La₂RhPdAs₂O₂ (space group P4̄m2) by r²SCAN -> partial DOS of La 5d states at EF per eV and La atom 0.17, partial DOS of La 4f states at EF per eV and La atom 0.050, partial DOS of Rh 4d states at EF per eV and Rh atom 0.95, partial DOS of Pd 4d states at EF per eV and Pd atom 0.45, partial DOS of As 4s states at EF per eV and As atom 0.013, partial DOS of As 4p states at EF per eV and As atom 0.53
Sc₃Ir₄Ga (space group R3̄m) by r²SCAN -> partial DOS of Sc 3d states at EF per eV and Sc atom 0.010, partial DOS of Ir 5d states at EF per eV and Ir atom 0.014, partial DOS of Ga 4s states at EF per eV and Ga atom 0.001, partial DOS of Ga 4p states at EF per eV and Ga atom 0.037
Pd₄Cu₅Al (space group P1̄) by r²SCAN -> partial DOS of Pd 4d states at EF per eV and Pd atom 0.17, partial DOS of Cu 3d states at EF per eV and Cu atom 0.11, partial DOS of Al 3p states at EF per eV and Al atom 0.34
AuZn3 (space group P63/mmc) by r²SCAN -> partial DOS of Au 5d states at EF per eV and Au atom 0.047, partial DOS of Zn 3d states at EF per eV and Zn atom 0.005
RhPtZn (space group Pm) by r²SCAN -> partial DOS of Rh 4d states at EF per eV and Rh atom 1.04, partial DOS of Pt 5d states at EF per eV and Pt atom 0.49, partial DOS of Zn 3d states at EF per eV and Zn atom 0.014
Ag₄InF₈ (space group R3̄m) by r²SCAN -> partial DOS of Ag 4d states at EF per eV and Ag atom 0.92, partial DOS of In 5s states at EF per eV and In atom 0.001, partial DOS of In 5p states at EF per eV and In atom 0.004, partial DOS of F 2p states at EF per eV and F atom 0.23
CsPo₂O₆ (space group Fd3̄m) by r²SCAN -> partial DOS of Po 6p states at EF per eV and Po atom 0.008, partial DOS of O 2p states at EF per eV and O atom 0.050
CaY5Te6 (space group C2/m) by r²SCAN+rVV10 -> partial DOS of Ca 3d states at EF per eV and Ca atom 0.26, partial DOS of Y 4d states at EF per eV and Y atom 0.90, partial DOS of Te 5s states at EF per eV and Te atom 0.007, partial DOS of Te 5p states at EF per eV and Te atom 0.070
Rb₂CdNpO₆ (space group Fm3̄m) by r²SCAN -> partial DOS of Cd 4d states at EF per eV and Cd atom 0.10, partial DOS of Np 6d states at EF per eV and Np atom 0.007, partial DOS of Np 5f states at EF per eV and Np atom 0.46, partial DOS of O 2p states at EF per eV and O atom 0.61
Nb₅Ru₆Sb (space group Immm) by r²SCAN -> partial DOS of Nb 4d states at EF per eV and Nb atom 0.69, partial DOS of Ru 4d states at EF per eV and Ru atom 0.57, partial DOS of Sb 5s states at EF per eV and Sb atom 0.055, partial DOS of Sb 5p states at EF per eV and Sb atom 0.27
MgGa₂ (space group Cmmm) by r²SCAN -> partial DOS of Ga 4s states at EF per eV and Ga atom 0.11, partial DOS of Ga 4p states at EF per eV and Ga atom 0.31
Pd₃Pt₂Al (space group Cmmm) by r²SCAN -> partial DOS of Pd 4d states at EF per eV and Pd atom 0.70, partial DOS of Pt 5d states at EF per eV and Pt atom 0.80, partial DOS of Al 3p states at EF per eV and Al atom 0.15